Task: estimate the r2SCAN+rVV10//rev-vdW-DF2 result for the reaction CH2C(O)CHC(CH2)O* → CH2C(O)CHC(CH)O* + H* on Ru(0001) (remark: not checked against measurements).
Answer: reaction energy (each species adsorbed separately) 0.42 eV

Q: What does optB88-vdW//rev-vdW-DF2 give for Mo(CO)(NO)* dissociation into Mo(CO)* and NO* on Mo(321) (remark: this method puts whole depositions too far uphill)?
A: The reaction energy (each species adsorbed separately) is 0.45 eV.